Calculated properties

Compound; Symmetry; Case; Theory; Remark; Result
BaCuSF; P4/nmm, No. 129; -; a photodiode's simulation (drift-diffusion, with HSE06's gap and AMSET on r2SCAN's bands); -; "photodiode 3 dB bandwidth 2.00 GHz; efficiency-bandwidth product 2.00 GHz; saturation current density J_sat 167.4 A/cm²; QE at 248 nm 100 %"
Bi3InS6; R3m, No. 160; -; a photodiode's simulation (drift-diffusion, with HSE06's gap and carriers and r2SCAN+rVV10's spectrum); -; "photodiode 3 dB bandwidth 2.79 GHz; efficiency-bandwidth product 1.11 GHz; saturation current density J_sat 1090.2 A/cm²; QE at 980 nm 40 %"
BiIn3S6; P21/m, No. 11; -; a photodiode's simulation (drift-diffusion, with HSE06's gap and AMSET on r2SCAN's bands); -; "photodiode 3 dB bandwidth 3.70 GHz; efficiency-bandwidth product 3.70 GHz; saturation current density J_sat 1674.1 A/cm²"
K3Ag(SCN)4; P21/c, No. 14; -; a photodiode's simulation (drift-diffusion, with HSE06's gap and AMSET on r2SCAN's bands); -; "photodiode 3 dB bandwidth 0.21 GHz; efficiency-bandwidth product 0.21 GHz; saturation current density J_sat 8.1 A/cm²; QE at 193 nm 100 %"
Mg2CdSe3; Cc, No. 9; -; a photodiode's simulation (drift-diffusion, with HSE06's gap and AMSET on r2SCAN's bands); for evenly absorbed light, since the calculation absorbs none; "photodiode 3 dB bandwidth 9.86 GHz; saturation current density J_sat 2475.7 A/cm²"
rhombohedral DyOF; -; -; a photodiode's simulation (drift-diffusion, with HSE06's gap and AMSET on r2SCAN's bands); for evenly absorbed light, since the calculation absorbs none; "photodiode 3 dB bandwidth 1.89 GHz; saturation current density J_sat 998.8 A/cm²"
Ba2AuBi; Fm-3m, No. 225; -; a photodiode's simulation (drift-diffusion, with HSE06's gap and carriers and r2SCAN+rVV10's spectrum); -; "photodiode 3 dB bandwidth 11.68 GHz; efficiency-bandwidth product 11.68 GHz; saturation current density J_sat 1418.0 A/cm²; QE at 850 nm 100 %"
Sb2Se3; P21/c; -; a photodiode's simulation (drift-diffusion, with HSE06's gap and AMSET on r2SCAN's bands); -; "photodiode 3 dB bandwidth 2.66 GHz; efficiency-bandwidth product 2.66 GHz; saturation current density J_sat 254.9 A/cm²; QE at 355 nm 100 %"
ScAlO3; P63cm, No. 185; wavelength: 193, thickness: 2000, diameter: 50, bias: 3, gap: HSE06, bands: semilocal; a photodiode's simulation (drift-diffusion, with HSE06's gap and AMSET on r2SCAN's bands); -; "photodiode 3 dB bandwidth 1.46 GHz; QE at 193 nm 80 %; efficiency-bandwidth product 1.16 GHz; saturation current density J_sat 551.2 A/cm²"
SnIrSe; P21/c, No. 14; wavelength: 850, thickness: 800, diameter: 10, bias: 2.8, gap: HSE06, bands: hse06, shift: 0.19; a photodiode's simulation (drift-diffusion from r2SCAN and HSE06, with an input set by hand); with an input set by hand; "photodiode 3 dB bandwidth 14.93 GHz; QE at 850 nm 93 %; efficiency-bandwidth product 13.85 GHz; saturation current density J_sat 9432.3 A/cm²"
Ba3Hf2O7; I4/mmm, No. 139; -; a photodiode's simulation (drift-diffusion, with HSE06's gap and AMSET on r2SCAN's bands); -; "photodiode 3 dB bandwidth 2.28 GHz; efficiency-bandwidth product 2.28 GHz; saturation current density J_sat 505.9 A/cm²; QE at 193 nm 100 %"
Na2ZnSi3O8; P21, No. 4; wavelength: 193, thickness: 2000, diameter: 80, bias: 5, gap: HSE06, bands: semilocal, hole mobility: 0.27; a photodiode's simulation (drift-diffusion from r2SCAN and HSE06, with an input set by hand); with an input set by hand; "photodiode 3 dB bandwidth 1.60 GHz; QE at 193 nm 99 %; efficiency-bandwidth product 1.59 GHz; saturation current density J_sat 51.1 A/cm²"
RaNiS2; Cmcm, No. 63; -; a photodiode's simulation (drift-diffusion, with HSE06's gap and AMSET on r2SCAN+U's bands); -; "photodiode 3 dB bandwidth 5.96 GHz; efficiency-bandwidth product 5.93 GHz; saturation current density J_sat 1388.2 A/cm²"
Tl2Cu2SnTe4; Fmm2, No. 42; -; a photodiode's simulation (drift-diffusion, with HSE06's gap and AMSET on r2SCAN's bands); -; "photodiode 3 dB bandwidth 9.32 GHz; efficiency-bandwidth product 9.32 GHz; saturation current density J_sat 1305.6 A/cm²"
Ca7SiN6; Pbcn, No. 60; wavelength: 355, thickness: 2000, diameter: 50, bias: 3, gap: G0W0, bands: semilocal; a photodiode's simulation (drift-diffusion, with G0W0's gap and AMSET on r2SCAN's bands); -; "photodiode 3 dB bandwidth 1.77 GHz; QE at 355 nm 95 %; efficiency-bandwidth product 1.68 GHz; saturation current density J_sat 256.4 A/cm²"
Ag2ZnSiTe4; I-4, No. 82; wavelength: 630, thickness: 500, diameter: 5, bias: 0, gap: HSE06, bands: semilocal, electron mobility: 700, hole mobility: 80; a photodiode's simulation (drift-diffusion from r2SCAN+rVV10 and HSE06, with an input set by hand); with an input set by hand; "photodiode 3 dB bandwidth 45.42 GHz; QE at 630 nm 92 %; efficiency-bandwidth product 41.73 GHz; saturation current density J_sat 9498.8 A/cm²"
SrLa2BeO5; Pna21, No. 33; -; a photodiode's simulation (drift-diffusion, with HSE06's gap and AMSET on r2SCAN's bands); -; "photodiode 3 dB bandwidth 1.48 GHz; efficiency-bandwidth product 1.48 GHz; saturation current density J_sat 496.2 A/cm²; QE at 193 nm 100 %"
stannite Cu2ZnSiTe4; I-42m; -; a photodiode's simulation (drift-diffusion, with HSE06's gap and carriers and r2SCAN's spectrum); -; "photodiode 3 dB bandwidth 18.42 GHz; efficiency-bandwidth product 18.05 GHz; saturation current density J_sat 1930.1 A/cm²; QE at 980 nm 98 %"
Al2MoO6; P42/mnm; -; a photodiode's simulation (drift-diffusion, with HSE06's gap and AMSET on r2SCAN's bands); -; "photodiode 3 dB bandwidth 2.13 GHz; efficiency-bandwidth product 2.13 GHz; saturation current density J_sat 229.9 A/cm²; QE at 248 nm 100 %"
benitoite-type BaSi4O9; -; -; a photodiode's simulation (drift-diffusion, with HSE06's gap and AMSET on r2SCAN's bands); -; "photodiode 3 dB bandwidth 0.34 GHz; efficiency-bandwidth product 0.03 GHz; saturation current density J_sat 76.6 A/cm²; QE at 193 nm 8 %"
BiAlTeCl4; I-4, No. 82; -; a photodiode's simulation (drift-diffusion, with HSE06's gap and AMSET on r2SCAN's bands); -; "photodiode 3 dB bandwidth 0.029 GHz; efficiency-bandwidth product 0.03 GHz; saturation current density J_sat 1.8 A/cm²; QE at 193 nm 100 %"
Li4Bi2O5; P-1, No. 2; -; a photodiode's simulation (drift-diffusion, with HSE06's gap and AMSET on r2SCAN's bands); -; "photodiode 3 dB bandwidth 0.44 GHz; efficiency-bandwidth product 0.44 GHz; saturation current density J_sat 31.0 A/cm²; QE at 248 nm 100 %"
cubic LaAlO3; Pm-3m, No. 221; -; a photodiode's simulation (drift-diffusion, with HSE06's gap and AMSET on r2SCAN's bands); for evenly absorbed light, since the calculation absorbs none; "photodiode 3 dB bandwidth 3.60 GHz; saturation current density J_sat 2882.2 A/cm²"
HgCd2Te2Se; I-4m2, No. 119; wavelength: 850, thickness: 600, diameter: 5, bias: 1.2, gap: HSE06, bands: hse06, hole mobility: 27; a photodiode's simulation (drift-diffusion from r2SCAN+rVV10 and HSE06, with an input set by hand); with an input set by hand; "photodiode 3 dB bandwidth 38.05 GHz; QE at 850 nm 95 %; efficiency-bandwidth product 36.18 GHz; saturation current density J_sat 6216.0 A/cm²"